Calculated properties

Task: estimate the r2SCAN+rVV10 result for the reaction Si-H* + MoCl5 → Si-MoCl4* + HCl on dimerized Si(100)-(2×1) surface saturated with one H atom per dimer atom (1.18 nm² supercell).
Answer: H–Cl separation at the saddle point for the bond that forms 1.58 angstrom, Mo–Si separation at the saddle point for the bond that forms 2.86 angstrom, d$_{TS}$(Si–H) of the bond cleaved in the reaction 1.83 angstrom, d$_{TS}$(Mo–Cl) of the bond cleaved in the reaction 2.63 angstrom, lower bound on the imaginary frequency of the transition state 465 1/cm and ZPE correction to the transition-state energy, relative to the separated reactants -0.07 eV

Q: What does r2SCAN+rVV10 give for the reaction Cl* + BuSH → SBu* + HCl (BuSH = butanethiol) on Cu(100), with half a layer of Cl in fourfold hollows (c(2×2)) (1.01 nm² supercell)?
A: The H–Cl separation at the saddle point for the bond that forms is 1.41 angstrom, the S–Cu separation at the saddle point for the bond that forms is 2.21 angstrom, the d$_{TS}$(H–S) of the bond cleaved in the reaction is 1.80 angstrom, the smallest of the 4 scissile chlorine–copper bond distances at the transition state is 2.65 angstrom, the longest chlorine–copper distance in the transition state among the 4 such bonds broken in the reaction is 3.78 angstrom and the lower bound on the imaginary frequency of the transition state is 44 1/cm.

Task: estimate the r2SCAN+rVV10 result for the reaction O-H* + O-MoO2Cl* → (O)2MoO2* + HCl (later ligand exchange; following O-H* + MoO2Cl2 → O-MoO2Cl* + HCl; the grafted Mo is bonded to two O and one OH of the surface) on hydroxylated monoclinic HfO2(001), with 7.6 bridging OH per nm² (1.06 nm² cell) (remark: the saddle covers only part of the step).
Answer: R(H-Cl) in the transition-state geometry, new bond 2.77 angstrom, d(O–H) at the TS (bond cleaved) 0.97 angstrom, d(Mo–Cl) at the TS (bond cleaved) 3.21 angstrom and lower bound on the imaginary frequency of the transition state 105 1/cm

Task: estimate the r2SCAN+rVV10 result for the reaction O-H* + HfCl4 → O-HfCl3* + HCl (first ligand exchange) on AlN(10$\bar{1}$0) surface with every top-layer Al capped by one OH and every top-layer N capped by one H (0.93 nm² surface cell).
Answer: R(H-Cl) in the transition-state geometry, new bond 1.69 angstrom, R(Hf-O) in the transition-state geometry, new bond 2.08 angstrom, d(O–H) at the TS (bond cleaved) 1.08 angstrom, d(Hf–Cl) at the TS (bond cleaved) 3.19 angstrom and lower bound on the imaginary frequency of the transition state 81 1/cm

Q: What does r2SCAN+rVV10 give for the reaction O-H* + HfCl4 → O-HfCl3* + HCl (first ligand exchange) on amorphous SiO$_{2}$ with 4.1×10¹⁴ OH/cm² (1.45 nm² surface cell) (remark: one patch of a glass that a learned potential made; the reference surface relaxed to a lower form)?
A: The R(H-Cl) in the transition-state geometry, new bond is 1.44 angstrom, the R(Hf-O) in the transition-state geometry, new bond is 2.30 angstrom, the d(O–H) at the TS (bond cleaved) is 1.39 angstrom, the d(Hf–Cl) at the TS (bond cleaved) is 2.69 angstrom and the lower bound on the imaginary frequency of the transition state is 393 1/cm.

Task: estimate the r2SCAN+rVV10 result for the reaction O-H* + TiCl4 → O-TiCl3* + HCl (first ligand exchange) on amorphous Ta$_{2}$O$_{5}$ with 4.7×10¹⁴ OH/cm² (1.27 nm² surface cell) (remark: one patch of a glass that a learned potential made).
Answer: R(H-Cl) in the transition-state geometry, new bond 1.68 angstrom, R(Ti-O) in the transition-state geometry, new bond 1.82 angstrom, d(O–H) at the TS (bond cleaved) 1.10 angstrom, d(Ti–Cl) at the TS (bond cleaved) 3.12 angstrom and lower bound on the imaginary frequency of the transition state 101 1/cm

Q: What does r2SCAN+rVV10 give for the reaction O-AlCl2* + H2O → O-AlCl(OH)* + HCl (co-reactant's ligand exchange; following O-H* + AlCl3 → O-AlCl2* + HCl; the grafted Al is bonded to one O and one OH of the surface) on amorphous InGaZnO$_{4}$ with 6.9×10¹⁴ OH/cm² (1.16 nm² surface cell) (remark: one patch of a glass that a learned potential made)?
A: The R(H-Cl) in the transition-state geometry, new bond is 1.78 angstrom, the R(Al-O) in the transition-state geometry, new bond is 1.84 angstrom, the d(O–H) at the TS (bond cleaved) is 1.07 angstrom, the d(Al–Cl) at the TS (bond cleaved) is 3.00 angstrom and the lower bound on the imaginary frequency of the transition state is 27 1/cm.

Q: What does r2SCAN+rVV10 give for the reaction O-H* + HfCl4 → O-HfCl3* + HCl (first ligand exchange) on hydroxylated α-Al2O3(0001), with 5.1 terminal OH and 5.1 bridging OH per nm² (1.37 nm² supercell)?
A: The saddle-point distance R(H···Cl) of the bond formed in the reaction is 1.41 angstrom, the saddle-point distance R(Hf···O) of the bond formed in the reaction is 2.34 angstrom, the TS bond length of the scissile O-H bond is 1.46 angstrom, the TS bond length of the scissile Hf-Cl bond is 3.45 angstrom and the lower bound on the imaginary frequency of the transition state is 270 1/cm.

Task: estimate the r2SCAN+rVV10 result for the reaction O-H* + MoO2Cl2 → O-MoO2Cl* + HCl (first ligand exchange) on GaAs(110) surface with every top-layer Ga capped by one OH and every top-layer As capped by one H (1.35 nm² surface cell).
Answer: R(H-Cl) in the transition-state geometry, new bond 1.49 angstrom, R(Mo-O) in the transition-state geometry, new bond 1.95 angstrom, d(O–H) at the TS (bond cleaved) 1.28 angstrom, d(Mo–Cl) at the TS (bond cleaved) 3.33 angstrom and lower bound on the imaginary frequency of the transition state 401 1/cm

Task: estimate the r2SCAN+rVV10 result for the reaction N-H* + HfCl4 → N-HfCl3* + HCl on β-phase Si$_{3}$N$_{4}$ (0001) facet with areal densities [Si-H] = 6.0 nm⁻² and [NH] = 6.0 nm⁻² (1.50 nm² supercell).
Answer: H–Cl separation at the saddle point for the bond that forms 1.45 angstrom, Hf–N separation at the saddle point for the bond that forms 2.23 angstrom, d$_{TS}$(N–H) of the bond cleaved in the reaction 1.67 angstrom and lower bound on the imaginary frequency of the transition state 564 1/cm

Task: estimate the r2SCAN+rVV10 result for the reaction MoO2Cl* + H2 → MoHO2* + HCl on amorphous WO3 with 4.1 OH per nm² (a model of tungsten's native oxide), carrying the product of O-H* + MoO2Cl2 → O-MoO2Cl* + HCl (1.46 nm² supercell) (remark: one patch of a glass that a learned potential made; the precursor's own reaction is doubtful).
Answer: H–Cl separation at the saddle point for the bond that forms 1.52 angstrom, Mo–H separation at the saddle point for the bond that forms 1.84 angstrom, H-H separation in the transition state, bond broken in the reaction 1.05 angstrom, d$_{TS}$(Mo–Cl) of the bond cleaved in the reaction 2.76 angstrom, lower bound on the imaginary frequency of the transition state 394 1/cm and ZPE correction to the transition-state energy, relative to the separated reactants 0.08 eV

Q: What does r2SCAN+rVV10 give for the reaction Ge-H* + SiCl4 → Ge-SiCl3* + HCl (ligand exchange on a hydrogen-ended surface) on Ge(100)-(2×1), with one H on each dimer atom (1.28 nm² cell)?
A: The R(H-Cl) in the transition-state geometry, new bond is 1.92 angstrom, the R(Si-Ge) in the transition-state geometry, new bond is 2.85 angstrom, the d(Ge–H) at the TS (bond cleaved) is 1.92 angstrom, the d(Si–Cl) at the TS (bond cleaved) is 3.06 angstrom and the lower bound on the imaginary frequency of the transition state is 550 1/cm.